Simulation summary

compound  symmetry  functional  formation energy [eV per atom]
Hf2Mn intermetallic  I4/mmm, No. 139  RPA@r2SCAN  -0.03